A Cl atom (in Cl2Zr; bonded to Zr, and to Si of the surface) of reacted ZrCl4 (split into Cl2Zr (on N and Si) and 2 × Cl (on Si)) on adsorbate-free β-Si3N4(10-10) (surface coverage 0.76 nm⁻²) was studied in r2SCAN+rVV10 (remark: other products may be lower), where its r(Cl-Zr) equals 2.81 Å, its Cl–Si bond length to the surface equals 2.20 Å and its height above the topmost non-hydrogen atom of the adsorbate-free surface equals 2.4 Å.